Calculated properties

Compound  Symmetry  Theory  Result
tetragonal Ca2IrCuN  P4/mmm  DFT (r2SCAN)  average net Bader charge per Ca atom 1.38 e; average net Bader charge per Ir atom -0.45 e; average net Bader charge per Cu atom -0.93 e; average net Bader charge per N atom -1.39 e
PbSO3  P21/m  DFT (r2SCAN)  average net Bader charge per Pb atom 1.52 e; average net Bader charge per S atom 2.59 e; average net Bader charge per O atom -1.37 e
tetragonal Zr5Co2Bi  I4/mcm  DFT (r2SCAN)  average net Bader charge per Zr atom 1.17 e; average net Bader charge per Co atom -2.07 e; average net Bader charge per Bi atom -1.73 e
tetragonal Ba2AtBr3  P-4m2  r2SCAN+rVV10  average net Bader charge per Ba atom 1.56 e; average net Bader charge per At atom -0.69 e; average net Bader charge per Br atom -0.81 e
Y6InP2S3  C2/m  DFT (r2SCAN)  average net Bader charge per Y atom 1.76 e; average net Bader charge per In atom -1.80 e; average net Bader charge per P atom -2.00 e; average net Bader charge per S atom -1.59 e
1T'-molybdenum ditelluride  -  r2SCAN+rVV10  average net Bader charge per Mo atom 0.65 e; average net Bader charge per Te atom -0.32 e
rhombohedral BaAu2Zn  R-3m  DFT (r2SCAN)  average net Bader charge per Ba atom 1.33 e; average net Bader charge per Au atom -0.85 e; average net Bader charge per Zn atom 0.37 e
Cs2MnNpO6  I4/mmm  r2SCAN+U  average net Bader charge per Cs atom 0.87 e; average net Bader charge per Mn atom 1.75 e; average net Bader charge per Np atom 2.95 e; average net Bader charge per O atom -1.07 e
perovskite RbMnF3  Pm-3m  r2SCAN+U  average net Bader charge per Rb atom 0.90 e; average net Bader charge per Mn atom 1.64 e; average net Bader charge per F atom -0.85 e
tetragonal YCoIrSi2  I-4m2  DFT (r2SCAN)  average net Bader charge per Y atom 1.76 e; average net Bader charge per Co atom -0.33 e; average net Bader charge per Ir atom -2.21 e; average net Bader charge per Si atom 0.39 e
orthorhombic RbPuBr3  Pnma  r2SCAN+U  average net Bader charge per Rb atom 0.85 e; average net Bader charge per Pu atom 1.51 e; average net Bader charge per Br atom -0.79 e
monoclinic Ba2Ca3Rh2  C2/m  DFT (r2SCAN)  average net Bader charge per Ba atom 0.79 e; average net Bader charge per Ca atom 1.02 e; average net Bader charge per Rh atom -2.28 e